Computed values

The Nb_Hf-F_i complex in monoclinic hafnium oxide (space group P2_1/c) (charge -1, spin 1/2, about C1 symmetry, nucleus: O with 3 Hf at 2.16 to 2.28 Å and 1 Nb at 2.18 Å, 2.18 Å from the atom with the most spin) was studied in HSE06, where its principal ¹⁷O hyperfine value (smallest in size) equals 4.43 MHz, its principal ¹⁷O hyperfine value (middle in size) equals 5.25 MHz, its principal ¹⁷O hyperfine value (largest in size) equals -7.57 MHz and its core-polarization part of the isotropic ¹⁷O hyperfine coupling equals 2.02 MHz. N on O's site next to a vacancy of Al in θ-Al2O3 (space group C2/m) (charge +3, spin 1/2, on the Al site with 4 O at a mean 1.77 Å and the O site with 3 Al at a mean 1.83 Å, about Cs symmetry, nucleus: O with 1 N at 1.32 Å and 1 Al at 1.89 Å, 1.32 Å from the atom with the most spin, mean of 2 alike) was studied in HSE06, where its principal ¹⁷O hyperfine value (smallest in size) equals 5.20 MHz, its principal ¹⁷O hyperfine value (middle in size) equals 9.01 MHz, its principal ¹⁷O hyperfine value (largest in size) equals -88.8 MHz and its core-polarization part of the isotropic ¹⁷O hyperfine coupling equals 23.7 MHz.